a collision-limit estimate on PBE0-D3(BJ) run on gas-phase reaction P(OEt)3 → P(OEt)2 + OEt (remark: not checked against measurements) finished: log10 of an upper bound on the high-pressure rate constant in s⁻¹ (200 °C) = -19.1, log10 of an upper bound on the high-pressure rate constant in s⁻¹ (300 °C) = -12.1, log10 of an upper bound on the high-pressure rate constant in s⁻¹ (400 °C) = -7.2